{"formula": "Ni₃₁MnO₃₂", "sg": "Immm", "xc": "r2SCAN+U", "density [g/cm³]": 6.73, "signed distance to the hull of all other phases (positive above) [meV per atom]": 2}